{"formula": "WSn₃Se₈", "sg": "P3̄m1", "xc": "LDA+SOC", "remark": "doubtful: it includes the strain energy of another functional's geometry", "energy of mixing from SnSe2 and WSe2 in the P-3m1 structure [meV/atom]": 42.82}
{"formula": "SnW3Se8", "sg": "P-3m1", "xc": "LDA+SOC", "remark": "doubtful: it includes the strain energy of another functional's geometry", "energy of mixing from SnSe2 and WSe2 in the P-3m1 structure [meV/atom]": 134.6}
{"formula": "SnWSe4", "sg": "P2/m", "xc": "rSCAN", "remark": "doubtful: it includes the strain energy of another functional's geometry", "energy of mixing from SnSe2 and WSe2 in the P-3m1 structure [meV/atom]": 49.73}